Computed values

| Crystal | System | Theory | Remark | Mean Zr Born charge Z* parallel to a [e] | Mean zirconium dynamical effective charge along the b axis [e] | Mean Born effective charge Z*<sub>cc</sub> of Zr [e] | Mean O Born charge Z* parallel to a [e] | Mean oxygen dynamical effective charge along the b axis [e] | Mean Born effective charge Z*<sub>cc</sub> of O [e] |
|---|---|---|---|---|---|---|---|---|---|
| 8-formula-unit PbTiO<sub>3</sub> perovskite supercell with 1 Zr substituted for Ti | stress-free, space group P4mm, pseudocubic axes a ≤ b ≤ c | PBEsol on r²SCAN+rVV10 geometries | not checked against measurements; functionals give different forms of the perovskite cell | 6.13 | 6.13 | 5.92 | -3.25 | -3.25 | -2.88 |
| (001) superlattice composed of the perovskites BaTiO<sub>3</sub> and BaZrO<sub>3</sub> | 1 and 1 cation planes in turn, stress-free, space group Amm2, pseudocubic axes a ≤ b | PBEsol on r²SCAN+rVV10 geometries | not checked against measurements | 6.22 | 6.22 | 6.55 | -2.82 | -2.82 | -3.01 |